Computed values

r²SCAN run on ruthenium (Ru) [P6_3/mmc, no. 194], brittle cleavage along a (0001) sheet of Co solutes occupying Ru lattice sites, 5.26 Co per nm² or 1 per 3 primitive cells of the plane, neutral cell, cut between atomic planes 2.13 Å apart (remark: this method missed its lab check) finished: change in relaxed cleavage energy per cobalt atom (energy of segregation from the crystal to the cleaved surface, negative means embrittlement) = -0.43 eV, relative change in relaxed W_sep vs. the pure crystal = -6.3 %